Calculated properties

RuNi(10-10) surface [R-3m], 3.7-Å-thick slab | PBEsol | DOS near E_F (about ±0.2 eV): 2.027 states/eV per atom
CoFe(11-20) surface [R-3m], 5.1-Å-thick slab | LDA | DOS near E_F (about ±0.2 eV): 1.253 states/eV per atom | spin polarization P close to the Fermi level: -63.71 % | maximum site-projected spin moment: 2.807 μ_B
RuCoNiGe6(110) surface [Imm2], 6.6-Å-thick slab | r²SCAN+rVV10 (remark: doubtful) | DOS near E_F (about ±0.2 eV): 0.405 states/eV per atom
AuCuSn2, slab cut parallel to the (10-10) plane, ca. 8 Å thick, outermost tin exchanged for silver | PBE+D3 | DOS near E_F (about ±0.2 eV): 0.361 states/eV per atom
CoNiSbI(11-20) surface [P3m1], 5.9-Å-thick slab | PBE | DOS near E_F (about ±0.2 eV): 0.653 states/eV per atom
face-centered cubic Pd(111) surface, 13.4-Å-thick slab | r²SCAN+SOC | DOS near E_F (about ±0.2 eV): 2.011 states/eV per atom
TiGeSi(001) surface [C2/c], 10.9-Å-thick slab | LDA | DOS near E_F (about ±0.2 eV): 0.690 states/eV per atom
δ-AuSn [P63/mmc], (10-10) surface, 15.3 Å film | PBE | DOS near E_F (about ±0.2 eV): 0.440 states/eV per atom
HfVN2 [P-6m2], (11-20) surface, 3.6 Å film | LDA | DOS near E_F (about ±0.2 eV): 0.596 states/eV per atom | spin polarization P close to the Fermi level: 28.55 % | maximum site-projected spin moment: 1.271 μ_B
NiFe [P-6m2], (11-20) surface, 4.9 Å film | optB88-vdW (remark: doubtful) | DOS near E_F (about ±0.2 eV): 1.000 states/eV per atom | spin polarization P close to the Fermi level: -66.11 %
PtNiSi2 [P4mm] | PBEsol | DOS near E_F (about ±0.2 eV): 0.249 states/eV per atom | average band velocity magnitude at E_F: 5.771 10⁵ m/s
WGeSi, slab cut parallel to the (100) plane, ca. 8 Å thick, outermost germanium exchanged for platinum | r2SCAN | DOS near E_F (about ±0.2 eV): 0.688 states/eV per atom
YIrC2 [Amm2], (010) surface, 11.6 Å film | r2SCAN | DOS near E_F (about ±0.2 eV): 0.157 states/eV per atom
TiAl [P-3m1], (10-10) surface, 10.2 Å film | LDA | DOS near E_F (about ±0.2 eV): 1.025 states/eV per atom
WReS4 [Cm], nanosheet, 2-layer slab | PBE+D3(BJ) | DOS near E_F (about ±0.2 eV): 0.468 states/eV per atom
TiMoN(110) surface [I4_1md], 5.9-Å-thick slab | optB88-vdW | DOS near E_F (about ±0.2 eV): 0.986 states/eV per atom
IrPd(10-11) surface [R-3m], 4.8-Å-thick slab | PBE | DOS near E_F (about ±0.2 eV): 1.471 states/eV per atom
Ta2W2Mo3 [C2/m], (110) surface, 4.4 Å film | PBEsol | DOS near E_F (about ±0.2 eV): 0.983 states/eV per atom
ScGa3C3(11-20) surface [P-6m2], 5.1-Å-thick slab | LDA | DOS near E_F (about ±0.2 eV): 0.230 states/eV per atom
ZrIr3, slab cut parallel to the (111) plane, film thickness ~9 Å | PBE | DOS near E_F (about ±0.2 eV): 1.125 states/eV per atom
Ta2VSi6(001) surface [C222], 6.5-Å-thick slab | PBE | DOS near E_F (about ±0.2 eV): 0.929 states/eV per atom
IrTe2 [P-3m1], sheet, 1 layer | PBE | DOS near E_F (about ±0.2 eV): 0.911 states/eV per atom
InTe, slab cut parallel to the (001) plane, ca. 9 Å thick, outermost indium exchanged for gallium | AM05 | DOS near E_F (about ±0.2 eV): 0.527 states/eV per atom
Zr2Si [I4/mcm], (100) surface, 9.8 Å film | PBEsol | DOS near E_F (about ±0.2 eV): 0.780 states/eV per atom